{"compound": "YRu2Ga2C", "space_group": "P4/mmm", "method": "rSCAN", "density of states within about 0.2 eV of the Fermi level [states/eV per atom]": 0.477}
{"compound": "InRhTe2", "space_group": "R-3m", "system": "on the lattice of AuRhTe2", "method": "r2SCAN", "density of states within about 0.2 eV of the Fermi level [states/eV per atom]": 0.410, "mean Fermi velocity [10⁵ m/s]": 5.789, "Drude plasma energy (mean over directions) [eV]": 4.079, "Drude plasma energy (in the basal plane) [eV]": 4.518, "Drude plasma energy (along c) [eV]": 3.014, "resistivity times mean free path, ρλ (mean over directions) [10⁻¹⁶ Ω m²]": 20.53}
{"compound": "RhZrTa₄", "space_group": "P4/mmm", "method": "HSE06", "density of states within about 0.2 eV of the Fermi level [states/eV per atom]": 0.750}
{"compound": "InPd₅", "space_group": "R32", "system": "on the lattice of Ag5In", "method": "HSE06", "density of states within about 0.2 eV of the Fermi level [states/eV per atom]": 0.469}
{"compound": "Ru₃Ti", "space_group": "Pm3̄m", "system": "on the lattice of TiCo3", "method": "r2SCAN+SOC", "density of states within about 0.2 eV of the Fermi level [states/eV per atom]": 0.780}
{"compound": "YSbSe", "space_group": "I4/mmm", "method": "r2SCAN", "density of states within about 0.2 eV of the Fermi level [states/eV per atom]": 0.054, "shear modulus (Hill average) [GPa]": 39.69, "Young's modulus (Hill average) [GPa]": 100.9, "elastic constant C11 [GPa]": 139.3, "elastic constant C12 [GPa]": 69.27, "elastic constant C13 [GPa]": 26.38}
{"compound": "Sn₂PtNi", "space_group": "P3̄m1", "method": "r2SCAN", "density of states within about 0.2 eV of the Fermi level [states/eV per atom]": 0.413, "mean Fermi velocity [10⁵ m/s]": 8.631}
{"compound": "HfWS₄", "space_group": "P6̄m2", "system": "on the lattice of WMoS4", "method": "HSE06+D3(BJ)", "density of states within about 0.2 eV of the Fermi level [states/eV per atom]": 0.117}